* ScAgAu in No. 107: HSE06 hybrid DFT formation energy -0.62 eV per atom
* CoPt4Ni in No. 123, uniaxial strain ∥ [100]: +0.75%: r2SCAN meta-GGA magnetic moment 0.73 μB per atom